With LAK on r2SCAN geometries, we obtain for an In atom (bonded to 5 O; 3.68 Å from the defect) at an O vacancy (charge 0; the missing O was bonded to 1 In, 1 Ga and 1 Zn; nearest metals Ga at 1.4 Å, Zn at 1.6 Å, In at 2.1 Å, Zn at 3.3 Å and Zn at 3.4 Å) in amorphous In-Ga-Zn oxide (In:Ga:Zn = 5:1:3) (remark: such values missed their lab check, which had only other elements; a learned potential made the glass; the sign means little, as η is near 1) a ¹¹⁵In NMR quadrupolar coupling parameter C_Q of -327 MHz.
Calculations on the P_In–Mg_In pair in zinc blende indium monophosphide (charge +1, Cs symmetry, local vibrational mode: the 5th highest of 12 found about its light atoms) with DFT (r2SCAN) (remark: further local modes may be missing; may lie within the host's longitudinal optical band) yield a ²⁴Mg → ²⁶Mg isotope shift of the harmonic frequency (defect Mg atom substituted) of -4.1 cm⁻¹.
Calculations on a suspended 1.28 nm diameter [001]-oriented nanowire of TiSi2 (titanium disilicide) [Fddd] (a shortest and c longest, Ti26Si52 per period, 78 atoms in total, 300 K, current parallel to the wire) with DFT (r2SCAN) (remark: not checked against measurements; partly reconstructed from the ideal cut; magnetic here, unlike the bulk, perhaps spuriously; functionals differ widely on its moments) yield a ballistic electrical conductance for a chemical potential shift of -0.2 eV of 1.77 G₀, a ballistic electrical conductance for a chemical potential shift of -0.1 eV of 1.63 G₀, a ballistic electrical conductance for a chemical potential shift of +0.1 eV of 1.62 G₀ and a ballistic electrical conductance for a chemical potential shift of +0.2 eV of 2.59 G₀.
With DFT (r2SCAN), we obtain for an O atom (bonded to 3 Ga; 2.60 Å from the defect) at an O vacancy (charge +2; the missing O was bonded to 3 Ga; nearest metals Ga at 1.7 Å, Ga at 2.0 Å, Ga at 2.8 Å, Ga at 3.3 Å and Ga at 3.3 Å) in Ga2O3 in the amorphous state (remark: not checked against measurements; a learned potential made the glass; includes a lasting rearrangement of the glass; without the cell's charged background, about 0.2 eV higher per unit of positive charge; with the core hole its sign may differ) an O 1s BE shift (initial state only) vs. mean O BE of the defect-free film of 0.43 eV and an initial-state O 1s core-level binding energy shift relative to the same atom in the defect-free structure of 0.24 eV.
Calculations on the reaction CH3* + H* → CH4(g) (recombinative desorption) at facing atoms of two dimer rows (Ge-CH3 and Ge-H) on otherwise clean Si(001)-2×1 (2.36 nm² cell) with HSE06-D3(BJ)//r2SCAN+rVV10 (remark: r2SCAN+rVV10 missed its lab check on barriers; a bare dimer is flat rather than buckled in some state; a state with two lone dangling bonds may have a lower, spin-polarized form; its electronic state is in doubt) yield a backward barrier from the adsorbed products of 1.23 eV.
With LAK on r2SCAN geometries, we obtain for an O atom (bonded to 4 In; 3.48 Å from the defect) at interstitial H (charge +1; as a hydroxyl; nearest metals In at 2.6 Å, In at 2.7 Å, In at 2.8 Å, In at 2.9 Å and In at 3.0 Å) in amorphous In-Zn-O with In:Zn = 5:1 (remark: such values missed their lab check; a learned potential made the glass; the sign means little, as η is near 1) an oxygen-17 quadrupolar coupling C_Q of -1.90 MHz.
With PBE0-D3(BJ)//ωB97X-D3(BJ), we obtain for the gas-phase dissociative ionization e⁻ + Co(CO)2(NO)(SMe2) → Co(CO)(NO)(SMe2) + CO⁺ + 2 e⁻ (remark: not checked against measurements) a thermochemical threshold E_th(0 K) of 15.33 eV.
With LAK with a full core hole on r2SCAN geometries, we obtain for an O atom (neighbours Ga at 1.87 Å (which has 5 O), Ga at 1.92 Å (4 O), In at 2.33 Å (6 O), In at 2.45 Å (6 O); 1.84 Å from the defect) at an O vacancy (charge +2; the missing O was bonded to 3 In and 1 Ga; nearest metals In at 2.1 Å, Ga at 2.4 Å, In at 2.5 Å, In at 2.7 Å and Ga at 3.3 Å) in amorphous In-Ga-O with In:Ga = 3:1 (broadened by 1 eV, energy scale aligned to the experimental peak of ZnO) (remark: not checked against measurements; a learned potential made the glass) an absolute height of the 1st of 3 peaks in the oxygen K-edge absorption spectrum of 1.13 Mb, a maximum cross-section σ_max of O K-edge absorption peak 2 of 3 of 0.60 Mb and an absolute height of the 3rd of 3 oxygen K-edge absorption peaks of 0.81 Mb.
Calculations on the Y_Zr–Si_Zr pair in monoclinic zirconium(IV) oxide [P2_1/c] (charge 0, spin 1/2, about C1 symmetry, nucleus: Zr with 7 O at 2.05 to 2.22 Å, 2.19 Å from the atom with the most spin) with r2SCAN on HSE06 geometries (remark: a lower, rearranged state exists; the isotropic part is numerically unsure by about 3 MHz; the isotropic part lacks core polarization; in a test radical the isotropic part was over 25% off the all-electron value) yield a ⁹¹Zr isotropic hyperfine coupling constant of 12.8 MHz.
With r2SCAN+rVV10, we obtain for the etch step (*N)(*O)2Si(OH) + H2O(g) + H2O(g) → (*O)2Si(OH)2 + *NH + H2O(g) (H2O breaking the Si-N back bond, with a second H2O as the proton's relay) on a-Si2N2O with coverages of 1.7 nm⁻² for NH2, 3.4 nm⁻² for OH and 3.4 nm⁻² for NH (reacting Si initially has nearest neighbors O at 1.62, 1.63 and 1.63 Å and N at 1.71 Å and loses its bond to the one at 1.71 Å, 1.18 nm² cell) (remark: one patch of a glass that a learned potential made; one site of one small amorphous model; the surface is metastable, as it has a lower form) a calculated energy gap E_g of the thin slab with its surface states prior to the reaction of 4.45 eV and a calculated electronic gap of the thin slab model at the TS geometry, counting surface states of 4.39 eV.
Calculations on the point defect Sb_Y in cubic yttrium sesquioxide (Y site with O coordination number 6 and average bond distance 2.28 Å, supercell moment 0 μB for charge +2, 1 μB for charge +1) with r2SCAN + one-dimensional multiphonon theory with HSE06 coupling (remark: one charge is never the lowest (negative U); the host also self-traps holes; such values missed their lab check badly, and real capture can be far faster) yield a direct MPE hole capture cross section at 300 K (initial charge +1) of 1.8e-22 cm².
With DD-PBE0 on HSE06 geometries, we obtain for the Sc_Hf–La_Hf pair in monoclinic hafnium(IV) oxide [P2_1/c] (charge -1, spin 1/2, about C1 symmetry, nucleus: O with 1 Sc at 2.04 Å, 1 Hf at 2.07 Å, 1 O at 2.11 Å and 1 La at 2.35 Å, with the most spin) (remark: this charge is never the stable one) a ¹⁷O A_iso of -57.4 MHz, an anisotropic ¹⁷O hyperfine coupling constant b (A∥ = a + 2b) of -79.8 MHz, an e²qQ/h for ¹⁷O of -8.20 MHz and a N↑ − N↓ in the atom's Voronoi cell of 0.487 electrons.
With harmonic transition-state theory on r2SCAN+rVV10//rev-vdW-DF2, we obtain for the reaction MoHCp(CO)3* → MoCp(CO)3* + H* on Mo(110) precovered with 9.1 CO per nm² (slab area 1.75 × 10⁻¹⁴ cm² per cell) (remark: the same calculation in rev-vdW-DF2 missed its lab check on clean surfaces' barriers; may be too fast, as any rise to the separated fragments isn't counted) a log10(k_1/s⁻¹), forward step, T = 200 °C of 12.1, a log10(k_1/s⁻¹), forward step, T = 300 °C of 12.3 and a log10(k_1/s⁻¹), forward step, T = 400 °C of 12.4.
Calculations on the CH3CH2C* → CH3CHC* + H* step on the (001) face of Al/Cu-terminated η2-CuAl, indexed with b < c < a with r2SCAN+rVV10//rev-vdW-DF2 (remark: not checked against measurements) yield a reaction energy E_rxn, non-interacting separate adsorbates of 0.65 eV.
With HSE06 ΔSCF on r2SCAN geometries, we obtain for the V_N–C_B pair in h-boron nitride [P6_3/mmc] (at the measured lattice, charge 0, atom: N with 1 C at 1.38 Å and 2 B at 1.46 to 1.47 Å, 1.4 Å from the defect) (remark: such values missed their lab check) a N 1s BE shift vs. pristine crystal of 0.70 eV.
With DFT (r2SCAN), we obtain for InN (P63mc) with S on 6.25% of the N sites (2.0×10²¹ cm⁻³) (periodic array of neutral dopants, at the undoped r2SCAN lattice) (remark: not checked against measurements) a mean stress-free linear lattice strain of 1.242 %, a stress-free strain along c of 1.606 %, a lattice strain perpendicular to the c axis upon cell relaxation of 1.060 % and a relative change in lattice parameter per unit dopant concentration of 6.20 Å³.
Calculations on the reaction O-H* + TaCl5 → O-TaCl4* + HCl (first ligand exchange) on hydroxylated hexagonal La2O3(0001) (10.0 OH nm⁻²) (slab model with a 1.20 nm² lateral cell) with r2SCAN+rVV10 (remark: this method missed its lab check on barriers; a higher saddle may lie on the way; other bonds change too; the saddle covers only a later part of the step; the saddle may be that of another motion) yield an activation energy from the adsorbed state of 1.60 eV and an overall activation energy, largest rise from any state to a later one, with desorption included of 1.88 eV.
Calculations on an O atom (bonded to 1 In and 2 Ga; 3.56 Å from the defect) at an O vacancy (charge +2; the missing O was bonded to 3 Ga; nearest metals Ga at 2.1 Å, Ga at 2.4 Å, Ga at 3.0 Å, Ga at 3.1 Å and Ga at 3.6 Å) in amorphous In-Ga-O with In:Ga = 1:5 with DFT (r2SCAN) (remark: not checked against measurements; a learned potential made the glass; includes a lasting rearrangement of the glass; without the cell's charged background, about 0.2 eV higher per unit of positive charge; with the core hole its sign may differ) yield an O 1s BE shift (initial state only) vs. mean O BE of the defect-free film of 0.15 eV and an initial-state O 1s core-level binding energy shift relative to the same atom in the defect-free structure of -0.01 eV.
Calculations on the reaction CH3(g) + H* → CH4(g) (abstraction by a radical) at a surface C atom on H-covered C(110) diamond (slab model with a 1.07 nm² lateral cell) with r2SCAN+rVV10 yield a transition-state interatomic distance of the C–H bond made in the reaction of 1.47 Å, a d(C–H) at the TS (bond cleaved) of 1.29 Å and a lower limit of the transition-state imaginary frequency of 1504 cm⁻¹.
With DFT (r2SCAN), we obtain for substitutional Mn at an Al site of the coincidence interface joining Al-terminated θ-phase CuAl2(001) to Ta-terminated WC-structured TaN(0001) (minimum-energy site, areal solute density 1/1.08 nm⁻², commensurate 3:15 surface cells, θ = 15°, ε(TaN) = 0.1%, -3.7%) (remark: an idealized interface, with no sites tried inside the TaN) a shortest Mn-Al distance from the solute of 2.73 Å, a shortest Mn-Cu distance from the solute of 2.89 Å, a shortest Mn-Ta distance from the solute of 2.93 Å, a Hirshfeld-projected local moment on the Mn impurity atom of 3.57 Bohr magnetons and a Voronoi volume of the Mn solute of 16.7 Å³.
With hybrid DFT (HSE06), we obtain for the V_Cu–Cl_O pair in Cu2O (red copper oxide) [Pn-3m] (most stable configuration of each charge state) (remark: not checked against measurements) a charge-state -1 relaxation volume, Fermi level pinned to the valence band edge of -4.8 Å³ and a ΔV_rel (q = -1, E_F = E_C) of -8.6 Å³.
Calculations on the Ti_Hf–Sr_Hf pair in ordered Hf0.5Zr0.5O2 [Pc] (polar orthorhombic phase, Hf and Zr in alternate (001) planes, charge -1, spin 1/2, about C1 symmetry, nucleus: Sr with 8 O at 2.33 to 3.02 Å, part of the defect, 2.33 Å from the atom with the most spin) with DD-PBE0 on HSE06 geometries (remark: this charge is never the stable one; the isotropic part lacks core polarization) yield an a_iso(⁸⁷Sr) of -18.9 MHz and an axial hyperfine constant b(⁸⁷Sr) (with A∥ = a + 2b) of -6.74 MHz.
With DFT (r2SCAN), we obtain for a Zn atom (bonded to 4 O at 1.87 to 2.09 Å) in amorphous Ga-Zn-O with Ga:Zn = 1:5 (defect-free, melt-quenched sample 7) (remark: such values missed their lab check; a learned potential made the glass) a ⁶⁷Zn NQCC (C_Q) of -26.0 MHz and a η_Q of 0.57.
With harmonic transition-state theory on RPBE//rev-vdW-DF2, we obtain for the decomposition of HCOOH* into CHOH* and O* over Ir(211) with MeCp preadsorbed at 1.6 × 10¹⁴ cm⁻² (slab area 1.82 × 10⁻¹⁴ cm² per cell) a log10(k_1/s⁻¹), forward step, T = 200 °C of 6.2, a log10(k_1/s⁻¹), forward step, T = 300 °C of 7.3, a log10(k_1/s⁻¹), forward step, T = 400 °C of 8.1 and a log10 of the reverse rate constant in s⁻¹ at 300 °C, per site at unit coverages of 2.2.
Calculations on an O-vacancy–2H complex near the interface of a HfO2 overlayer on GaN(0001) (0.8 Å from the Ga-face GaN (0001) interface (interface 1) into the amorphous HfO2) with hybrid DFT (HSE06) (remark: one site in one model; includes a wider rearrangement of the stack; not checked against measurements) yield a binding energy (positive if bound) relative to 2 separate atoms of interstitial H 4.6 Å into the amorphous HfO2 (Fermi level at the CBM of GaN) of 0.25 eV.
Calculations on the band of the Hf-N stretch of N bonded to two C and Hf (mixed with the rock of CH3 bonded to N; symmetric N-C stretch of CH3 bonded to N; 2 modes per cell) at the reacting site after the step Si-H* + HfCp(NMe2)3 → Si-Hf(C5H5)(NMe2)2* + HNMe2 on hydrogen-terminated silicon (100)-(2×1) with one hydrogen atom at each end of every dimer (computational cell 1.2 nm² in area) with DFT-PBEsol (remark: not checked against measurements; the product may have lower forms; rough, from few k-points) yield an IR band intensity per simulation cell (sum over both field directions parallel to the surface) of 58 km/mol.
Calculations on the etch step (*Ge)SiH2(OH) + HF(g) + H2O(g) → *GeH + H2O(g) + SiH2F(OH)(g) (HF breaking the last Si-Ge back bond, with H2O as the proton's relay) on (111) surface of germanium with every outermost atom terminated by a single hydrogen atom (simulation box with 1.25 nm² in-plane area) with HSE06-D3(BJ)//r2SCAN+rVV10 with a CCSD(T) cluster correction (remark: r2SCAN+rVV10 missed its lab check on barriers) yield an activation energy from the adsorbed state of 1.15 eV, a TS energy relative to isolated reactants of 0.35 eV and a backward barrier from the surface-bound products of 1.87 eV.
Calculations on the third transition state in the aqueous cleavage of the Si-O bond of Si(OH)F2-OH by water (3 further explicit waters, in pure water, associative path; at this point: H transfer) with B3LYP-D4/C-PCM yield a d(Si–O) for the bond to the leaving group of 1.798 Å and an imaginary-mode frequency ν_i (magnitude) of 506 cm⁻¹.
Calculations on HCOOH(ads) → HCO(ads) + OH(ads) on Rh(111) at an acac precoverage of 1.9 nm⁻² (1.57 nm² cell, acac: acetylacetonate) with r2SCAN+rVV10//rev-vdW-DF2 (remark: the same calculation in rev-vdW-DF2 missed its lab check on clean surfaces' barriers; the slab's lower magnetic state isn't used; the clean surface's value is doubtful; the clean surface's cell may differ in width) yield a ΔE_TS relative to the clean surface (gas-phase reference for both) of -0.19 eV.
With B3LYP-D4/C-PCM with no outer waters, we obtain for the uncharged aqueous species [CrO2(C3H3O4)(OH)] (tetrahedral, singlet, ligand bound by 1 carboxyl O, protonated at carboxyl O; ligand, in any protonation state: malonate) a harmonic wavenumber of the highest-frequency mode of 3690 cm⁻¹.
Calculations on cleavage of hydrogen from surface-bound CH3C(CH3)NCHCHN, with CH3C(CH2)NCHCHN and H both staying adsorbed, on NiAl(100) terminated by aluminum with rev-vdW-DF2 yield a C-H bond length in the transition state (breaking bond) of 1.60 Å, a magnitude of the imaginary frequency at the transition state in the rigid-slab approximation of 912 cm⁻¹, a net atomic Bader charges summed over the adsorbate in the transition state of -2.68 e and a ΔE_ZPE‡ for the forward reaction of -0.17 eV.
With DFT (r2SCAN), we obtain for the La_Al–Hf_Al pair in α-aluminum(III) oxide (most stable configuration of each charge state) (remark: the supercell may bias an open shell's anisotropy; not checked against measurements) a lowest of the three principal elastic dipole components, charge -1, Fermi level pinned to the VBM (positive = lattice dilation) of 37.2 eV, a second-largest principal value of the elastic dipole tensor P_ij at q = -1 with the Fermi level at the valence band edge (positive sign for expansion) of 57.8 eV and a P_max(q = -1, E_F = E_VBM), largest eigenvalue of the elastic dipole tensor (positive = expansion) of 67.0 eV.